DFT results

rev-vdW-DF2//r2SCAN+rVV10 predicts that the reaction [C6H5N]H* + AlH3(NMe3) → [C6H5N]AlH2(NMe3)* + H2 (AlH3(NMe3) = trihydrido(trimethylamine)aluminium) at a full inhibitor layer of aniline (bound by aniline → C6H6N* + ½ H2; 4.5 per nm²) on bare TiN(100) (1.78 nm² cell) (remark: not checked against measurements; its electronic state is in doubt) has a barrier height measured from the adsorbed state of 2.34 eV. HSE06-D3(BJ)//r2SCAN+rVV10 gives the reaction O-H* + Si(nPr)Cl3 → O-Si(nPr)Cl2* + HCl (Si(nPr)Cl3 = trichloro(propyl)silane) on non-crystalline HfO2 with 6.7 surface OH groups per square nanometer (1.19 nm² of surface per supercell) (remark: r2SCAN+rVV10 missed its lab check on barriers; a higher saddle may lie on the way; includes a rearrangement of the surface; one patch of a glass that a learned potential made; other bonds change too; the saddle may be that of another motion) a barrier height measured from the adsorbed state of 0.43 eV.